At the HSE06-D3(BJ)//r2SCAN+rVV10 level, the ligand transfer F* + Al(C2H5)3 → C2H5* + AlF(C2H5)2, which hands C2H5 to a top Zn atom (originally bonded to 4 F and 1 O) on fluorinated ZnO(10-10) in the wurtzite structure, 11.9×10¹⁴ F/cm² (A = 1.34 nm² per surface cell) (remark: not checked against measurements; a structure isn't fully relaxed; its electronic state is in doubt; the surface is metastable, as it has a lower form) shows an adsorption energy E_ads prior to reaction, with negative values for exothermic adsorption of -1.18 eV.
At the RPBE//r2SCAN+rVV10 level, the reaction SiH4(g) → SiH3* + H* (dissociative adsorption) at two top atoms that surface each other across a trough (bare Si and bare Si) on otherwise H-terminated Si(110) (lateral cell area of 1.25 nm²) (remark: not checked against measurements) shows an E_ads of the unreacted molecule (negative = bound) of 0.10 eV and an energy of reaction, from isolated reactants to product of -1.84 eV.
According to HSE06-D3(BJ)//r2SCAN+rVV10 with a ωB97M-V cluster correction, the reaction Si2H6(g) → Si2H5* + H* (dissociative adsorption) at the two atoms of one dimer (bare Ge and bare Ge) on otherwise chlorine-covered germanium (001)-(2×1) surface (lateral cell area of 2.56 nm²) (remark: not checked against measurements) has an E_ads of the unreacted molecule (negative = bound) of -1.03 eV and an energy of reaction, from isolated reactants to product of -1.88 eV.
At the r2SCAN+rVV10 level, the reaction AlCl3(g) → AlCl2* + Cl* (dissociative adsorption; AlCl2 goes to the Ga atom and Cl to the N atom) at two bonded surface atoms (bare Ga and bare N) on clean GaN(10-10) surface (lateral cell area of 1.32 nm²) (remark: not checked against measurements) shows an E_ads of the unreacted molecule (negative = bound) of -3.42 eV, an energy of reaction, from isolated reactants to product of 0.67 eV and an energy of reaction from isolated reactants to product, at the best site identified of -3.56 eV.
According to r2SCAN+rVV10, the reaction C2H2(g) → C2H2* (addition to dangling bonds; one C atom bonds to the bare site) at a bare Si atom at a step's edge on H-covered 4H-SiC(000-1) with bilayer steps, apart from the reacting sites (neighbouring Si atom carrying H, lateral cell area 2.62 nm²) (remark: not checked against measurements) has an E_ads of the unreacted molecule (negative = bound) of -0.23 eV and an energy of reaction, from isolated reactants to product of -1.29 eV.
At the ωB97M-V//r2SCAN+rVV10 level, the etch step *Zr + *OH + HI(g) → *Zr-I + H2O(g) (HI turning OH into H2O) on hydroxylated monoclinic ZrO2(-111), with 4.5 bridging OH per nm² (A = 1.33 nm² per surface cell) (remark: not checked against measurements) shows an adsorption energy E_ads prior to reaction, with negative values for exothermic adsorption of -0.51 eV, a ΔE_rxn (separated reactants → separated products) of -0.80 eV, a reaction energy from the separated reactants to the adsorbed products, before desorption of -1.63 eV and a desorption energy of the volatile product of 0.83 eV.
According to HSE06-D3(BJ)//r2SCAN+rVV10, the ligand transfer F* + Al(CH3)3 → CH3* + AlF(CH3)2, which hands CH3 to a top Hf atom (originally bonded to 5 F and 1 O) on amorphous-phase HfO2, θ(F) = 6.7 nm⁻² (A = 1.19 nm² per surface cell) (remark: not checked against measurements; one patch of a glass that a learned potential made; the surface is metastable, as it has a lower form) has an adsorption energy E_ads prior to reaction, with negative values for exothermic adsorption of -1.19 eV, a ΔE_rxn (separated reactants → separated products) of 0.16 eV, a reaction energy from the separated reactants to the adsorbed products, before desorption of -1.52 eV and a desorption energy of the volatile product of 1.68 eV.
According to rev-vdW-DF2//r2SCAN+rVV10, the reaction AsH3(g) + CH3* → AsH2* + CH4(g) (exchange with a surface group; the molecule's H atom bonds to the surface group's C atom, and the rest of the molecule stays on the surface) at a surface Ga atom at the trench's edge on otherwise bare β2(2×4)-reconstructed GaAs(001) surface (neighbouring As atom carrying H, lateral cell area 2.55 nm²) (remark: not checked against measurements) has an E_ads of the unreacted molecule (negative = bound) of -0.48 eV, a ΔE_rxn from the separated reactants to the separated products of -0.32 eV, a reaction energy from separated reactants to adsorbed products, before desorption of -0.52 eV and a desorption energy of the gas-phase product of 0.20 eV.
According to ωB97M-V//r2SCAN+rVV10, the ligand transfer F* + Hhfac → hfac* + HF, which hands hfac to a top Si atom (originally bonded to 3 O and 1 F) on amorphous-phase SiO2, θ(F) = 4.1 nm⁻² (A = 1.45 nm² per surface cell) (remark: not checked against measurements; one patch of a glass that a learned potential made) has an adsorption energy E_ads prior to reaction, with negative values for exothermic adsorption of -0.68 eV, a ΔE_rxn (separated reactants → separated products) of 0.65 eV, a reaction energy from the separated reactants to the adsorbed products, before desorption of 0.36 eV and a desorption energy of the volatile product of 0.28 eV.
According to rev-vdW-DF2//r2SCAN+rVV10, the reaction Si2H6(g) + H* → SiH3* + SiH4(g) (exchange with a surface group; the molecule's Si atom bonds to the surface group's H atom, and the rest of the molecule stays on the surface) at a surface P atom on H-covered InP(001)-2×2 (one H on each dimer, 1.39 nm² cell) (remark: not checked against measurements) has a binding energy of the reactant to the surface (negative if bound) of -0.47 eV, a ΔE_rxn (separated reactants → separated products) of -0.08 eV, a reaction energy from isolated reactants to adsorbed products (before desorption) of -0.17 eV and an E_des of the gas-phase product of 0.09 eV.
At the r2SCAN+rVV10 level, the reaction HfCl4 → HfCl3* + Cl* (dissociative adsorption) on bare RuO2(110) (1.18 nm² cell) (remark: not checked against measurements; r2SCAN+rVV10's magnetism here may be an artefact) shows an E_ads of the unreacted molecule (negative = bound) of -3.30 eV, an energy of reaction, from isolated reactants to product of -2.79 eV and an energy of reaction from isolated reactants to product, at the best site identified of -4.36 eV.
According to HSE06-D3(BJ)//r2SCAN+rVV10, the reaction GeH4(g) + Cl* → H* + GeH3Cl(g) (exchange with a surface group; the two bonds swap partners) at a surface Si atom on Cl-covered Si0.75Ge0.25(001)-2×1, coherently strained to Si (−1.0% in-plane strain) (lateral cell area of 2.36 nm²) (remark: not checked against measurements; one random arrangement of the alloy) has an E_ads of the unreacted molecule (negative = bound) of -0.17 eV, a ΔE_rxn from the separated reactants to the separated products of 0.27 eV, a reaction energy from separated reactants to adsorbed products, before desorption of 0.13 eV and a desorption energy of the gas-phase product of 0.14 eV.
At the r2SCAN+rVV10 level, the reaction MeOH → OMe* + H* (dissociative adsorption) on (110)-oriented Mo surface carrying 50% of a monolayer of O in threefold hollows with 2×1 ordering (lateral cell area of 1.12 nm²) (remark: not checked against measurements) shows an E_ads of the unreacted molecule (negative = bound) of -1.02 eV, an energy of reaction, from isolated reactants to product of -0.94 eV and an energy of reaction from isolated reactants to product, at the best site identified of -2.13 eV.
At the r2SCAN+rVV10 level, the reaction BH3(g) → BH2* + H* (dissociative adsorption) at two bonded surface atoms (bare Ge and bare Ge) on otherwise H-covered Si(110) (1.25 nm² cell) (remark: not checked against measurements) shows an E_ads of the unreacted molecule (negative = bound) of -1.31 eV and an energy of reaction, from isolated reactants to product of -1.55 eV.
At the r2SCAN+rVV10 level, the reaction AsH3(g) → AsH2* + H* (dissociative adsorption) at the two atoms of one dimer (bare Si and bare Si) on clean Si(001)-2×1 with one As atom at the nearest top-layer site of the same type, not bonded to the site (lateral cell area of 2.36 nm²) (remark: not checked against measurements; the adsorbed state is at another site) shows an E_ads of the unreacted molecule (negative = bound) of -1.03 eV.
According to RPBE//r2SCAN+rVV10, the ligand transfer F* + Si(CH3)4 → CH3* + SiF(CH3)3, which hands CH3 to a top Y atom (originally bonded to 3 O and 3 F) on surface-fluorinated bixbyite Y2O3(111) (F coverage: 3.1 atoms/nm²) (A = 1.94 nm² per surface cell) (remark: not checked against measurements) has an adsorption energy E_ads prior to reaction, with negative values for exothermic adsorption of 0.24 eV, a ΔE_rxn (separated reactants → separated products) of 1.51 eV, a reaction energy from the separated reactants to the adsorbed products, before desorption of 1.41 eV and a desorption energy of the volatile product of 0.10 eV.
At the HSE06-D3(BJ)//r2SCAN+rVV10 level, the reaction N-AlMe2* + H → N-AlMe(CH2)* + H2 (hydrogen abstraction by a radical; following N-H* + AlMe3 → N-AlMe2* + CH4; the grafted Al is bonded to one N and one NH2 of the surface) on AlN(10-10) surface with one NH2 bonded to each topmost Al atom and one H to each topmost N atom (lateral cell size 0.93 nm²) (remark: not checked against measurements; no other adsorption site was searched) shows a binding energy of the reactant to the surface (negative if bound) of 0.01 eV.
According to r2SCAN+rVV10, the ligand transfer F* + BCl3 → Cl* + BFCl2, which hands Cl to a top Ga atom (originally bonded to 3 F and 2 O; already with 2 Cl in place of as many F) on fluorinated β-Ga2O3(010), θ(F) = 11.6 nm⁻² (A = 1.37 nm² per surface cell) (remark: not checked against measurements; the surface is metastable, as it has a lower form) has an adsorption energy E_ads prior to reaction, with negative values for exothermic adsorption of -1.14 eV.
At the ωB97M-V//r2SCAN+rVV10 level, the reaction O-Ga(NMe2)2* + H2O → O-Ga(NMe2)(OH)* + HNMe2 (co-reactant's ligand exchange; following O-H* + Ga(NMe2)3 → O-Ga(NMe2)2* + HNMe2; the grafted Ga is bonded to one O and one OH of the surface) on amorphous InGaZnO4 with an areal OH density of 6.9 groups/nm² (lateral cell area of 1.16 nm²) (remark: not checked against measurements; one patch of a glass that a learned potential made) shows an E_ads of the unreacted molecule (negative = bound) of -0.63 eV, a ΔE_rxn from the separated reactants to the separated products of -0.36 eV, a reaction energy from separated reactants to adsorbed products, before desorption of -0.48 eV and a desorption energy of the gas-phase product of 0.12 eV.
At the rev-vdW-DF2//r2SCAN+rVV10 level, the ligand transfer F* + AlCl3 → Cl* + AlFCl2, which hands Cl to a top Al atom (originally bonded to 3 O and 3 F) on fluorinated α-Al2O3 (0001) surface with an F coverage of 15.3 nm⁻² (A = 1.37 nm² per surface cell) (remark: not checked against measurements) shows an adsorption energy E_ads prior to reaction, with negative values for exothermic adsorption of -0.31 eV and an overall reaction energy for the lowest-energy surface structure found, separated reactants to separated products of 0.86 eV.
At the RPBE//r2SCAN+rVV10 level, the reaction AsH3(g) + CH3* → AsH2* + CH4(g) (exchange with a surface group; the molecule's H atom bonds to the surface group's C atom, and the rest of the molecule stays on the surface) at a surface Al atom on otherwise clean AlAs(110) (a neighbouring As bears H, 1.36 nm² cell) (remark: not checked against measurements) shows an E_ads of the unreacted molecule (negative = bound) of -0.28 eV, a ΔE_rxn from the separated reactants to the separated products of -0.36 eV, a reaction energy from separated reactants to adsorbed products, before desorption of -0.20 eV and a desorption energy of the gas-phase product of -0.15 eV.
According to HSE06-D3(BJ)//r2SCAN+rVV10, the reaction N-H* + Ta(NtBu)(NEt2)3 → N-Ta(NtBu)(NEt2)2* + HNEt2 (first ligand exchange) on β-Si3N4(0001) with 6.0 NH2 and 6.0 NH per nm² (1.50 nm² cell) (remark: not checked against measurements) has an E_ads of the unreacted molecule (negative = bound) of -1.06 eV, a ΔE_rxn from the separated reactants to the separated products of -0.83 eV, a ΔE_rxn from the separated reactants to the separated products, at the most favourable site found of -0.93 eV and a reaction energy from separated reactants to adsorbed products, before desorption of -0.24 eV.
At the rev-vdW-DF2//r2SCAN+rVV10 level, the ligand transfer F* + AlCl(CH3)2 → CH3* + AlFCl(CH3), which hands CH3 to a top Ga atom (originally bonded to 5 F) on GaF3(01-12) surface at its five-coordinated site (A = 2.01 nm² per surface cell) (remark: not checked against measurements) shows an adsorption energy E_ads prior to reaction, with negative values for exothermic adsorption of -2.00 eV, a ΔE_rxn (separated reactants → separated products) of -0.55 eV, a reaction energy from the separated reactants to the adsorbed products, before desorption of -2.50 eV and a desorption energy of the volatile product of 1.95 eV.